Calculated properties

1. CsK₃Pt₂C₄ (P3m1): GGA-PBE heat of formation -0.13 eV/atom